Computed values

crystal; symmetry; system; method; remark; result
copper dialuminide (CuAl2); I4/mcm, No. 140; Ga_Al, rich limits set by the pure elements or spontaneous vacancies, ignoring other compounds; RPBE on r2SCAN geometries; not checked against measurements; "Ga impurity formation energy in the Cu-rich limit, referenced to bulk Ga -0.06 eV; Ga impurity formation energy in the Al-rich limit, referenced to bulk Ga 0.17 eV"
SiO2 (amorphous); -; one NH3 molecule, at one cell's lowest site, centred 2.48 Å from the nearest atom of the undisturbed glass, closest contact N to Si 2.02 Å; PBE0-D3(BJ) on r2SCAN+rVV10 geometries; "not checked against measurements; a learned potential made the glass"; E_sol (vs. free gas, < 0 if bound) -0.81 eV
extra Na atom in organosilicate glass (SiCOH) with one methyl group to three Si; -; charge 0, mean over cells' lowest sites; r2SCAN; "not checked against measurements; the glass is a bond-switching model"; "E_sol vs. bulk Na 0.84 eV; incorporation energy relative to an isolated Na atom -0.24 eV"
H-free amorphous silicon oxycarbide with 9 at.% C (Si42C10O64 model); -; one CO2 molecule, at one cell's lowest site, centred 2.86 Å from the nearest atom of the undisturbed glass, closest contact C to O 2.86 Å; r2SCAN+rVV10; "not checked against measurements; the glass is a bond-switching model; for the intact gas, which may also react with the glass"; "E_sol (vs. free gas, < 0 if bound) -0.52 eV; solution-energy zero-point correction ΔE_ZPE 0.02 eV"